PtNi3Si5 in P3m1, no. 156, indium atom occupying a silicon lattice site (site 5 of 5), site fraction 1/20 by optB88-vdW (remark: doubtful: it includes the strain energy of another functional's geometry) => substitutional energy 1.35 eV
AgSn2 in I4/mmm, no. 139, neutral tin vacancy, periodic cell with 27 atoms by HSE => electronic density of states near the Fermi level (within about 0.4 eV) 0.357 states/eV per atom
MgLa2Al in P4/mmm, no. 123 by AM05 => electronic density of states near the Fermi level (within about 0.4 eV) 0.866 states/eV per atom
Ta5Ru6Pt in C2/m, neutral Ta vacancy (site 2 of 3), 24-atom cell, from the pure elements by MS0 (remark: doubtful: it includes the strain energy of another functional's geometry) => E_f 3.42 eV
ScHfAl4 in F-43m, no. 216, neutral hafnium vacancy, periodic cell with 48 atoms by GGA-PBEsol => electronic density of states near the Fermi level (within about 0.4 eV) 0.452 states/eV per atom
Th2Al2C3 in Pnnm, (010) surface, 5.8 Å film by r²SCAN => computed E_g (direct) 0.537 eV
Mg4Zr4Pd3AuIn4 in P-43m, no. 215 by r²SCAN => power reflection coefficient at 589 nm 44.12 %, RI at 589 nm 2.571, k at 589 nm 2.377, RI at 193 nm 1.427, k at 193 nm 2.335
NaLiBe2As2(11-20) surface in P-3m1, no. 164, thickness t = 5.7 Å by HSE => ionisation energy 4.98 eV
YIrSn(001) surface in Pnma, no. 62, thickness t = 15.9 Å by DFT-LDA => electronic density of states near the Fermi level (within about 0.2 eV) 0.609 states/eV per atom
Mn3Fe2Si3 in P6_3/mcm, no. 193, nickel atom occupying a manganese lattice site, site fraction 1/12 by GGA-PBEsol (remark: doubtful) => electronic density of states near the Fermi level (within about 0.4 eV) 1.028 states/eV per atom, DOS spin polarization near E_F -13.75 %, total magnetization of the cell 22.56 μB, highest spin moment of any atom 1.889 μB
CuHgF5 in P-1, no. 2 by HISS => computed HOMO-LUMO gap 2.902 eV, highest spin moment of any atom 1.338 μB
KAs2 in C2/m, (010) surface, 10.9 Å film by HISS => computed E_g (direct) 0.756 eV
RhNi4Al5 in P4/mmm by SG4 => computed band gap E_g 0.00 eV
Ag2HgO4 in I4_1/a, no. 88 by MACE-MPA-0 (machine-learned potential) => compression modulus 80 GPa
Hf5Ru4In in P4/mmm, (110) surface, 6.7 Å film by r2SCAN+SOC => electronic density of states near the Fermi level (within about 0.2 eV) 0.793 states/eV per atom
Ba2UMnS5O in I4mm, no. 107 by HSE => net magnetic moment μ 0.50 μB/atom
Fe8Si in I4/mmm, no. 139 by GGA-PBEsol (remark: doubtful) => transverse elastic wave velocity in the polycrystal 4.162 km s⁻¹, θ_D^el 631.4 K
Nb6WIr in Amm2, Sn substituting for Nb (site 1 of 4), 1 in 24 by GGA-PBEsol => substitutional energy 0.50 eV
B6P3AsSb2 in Cm, no. 8, neutral antisite arsenic on the boron sublattice (next to 1 P), 36-site supercell, all Δμ = 0 relative to the elemental phases by rev-vdW-DF2 (remark: doubtful: it includes the strain energy of another functional's geometry) => E_f 3.46 eV
CuBi, antimony atom occupying a bismuth lattice site (11-fold site) in a sheet, site fraction 1/16 by GGA-PBEsol => substitutional energy 0.02 eV
PtPd4AgAu3 in Imm2, no. 44 by PET-OMAD-S (machine-learned potential) => formation energy from the elements -0.05 eV/atom
PbCd3Se2S2 in Pmm2, no. 25 by HSE => computed band gap E_g 1.75 eV
MnCl2Br2 in P-1, no. 2 by DFT-LDA => highest spin moment of any atom 2.700 μB
RuIr3 in Pm-3m, Co substituting for Ir, 1 in 24 by HSEsol => electronic density of states near the Fermi level (within about 0.4 eV) 0.653 states/eV per atom, DOS spin polarization near E_F -2.13 %, total magnetization of the cell 2.785 μB, highest spin moment of any atom 2.315 μB
Pb3Sn3SSe5 in P3m1, no. 156, neutral tin vacancy (site 1 of 3), periodic cell with 36 atoms by r²SCAN => average outward displacement of the defect's nearest neighbors 0.087 angstrom
WVO4 in Pmn2_1, no. 31 by GGA-PBEsol => net magnetic moment μ 0.25 μB/atom
Sc2RuGeSi(010) surface in C2/m, no. 12, thickness t = 8.1 Å by HISS (remark: doubtful: it includes the strain energy of another functional's geometry) => surface energy 2.28 J m⁻²
BaCuGe3 in I4mm, (100) surface, 9.0 Å film by r²SCAN (remark: doubtful) => electronic density of states near the Fermi level (within about 0.2 eV) 0.310 states/eV per atom
CsPdBr3(010) surface in C2/m, no. 12, thickness t = 21.4 Å by r²SCAN => conduction band minimum below the vacuum level 4.86 eV
Mn2CoNi in C2/m by GGA-PBEsol => volumetric mass density 9.326 g cm⁻³, average nearest-neighbor distance ⟨d_NN⟩ 2.377 angstrom, cell parameter a 7.825 angstrom, unit-cell parameter b 4.813 angstrom, lattice constant c 5.807 angstrom, angle between the a and c axes of the conventional cell 132.2 °
Ga2Al in P4/mmm, no. 123 by r²SCAN => V/N 17.8 Å³/atom
In7PAs4Sb2 in R3m, no. 160, neutral indium vacancy (site 1 of 7), periodic cell with 42 atoms by HSE (remark: doubtful) => total magnetization of the cell 0.500 μB, highest spin moment of any atom 0.100 μB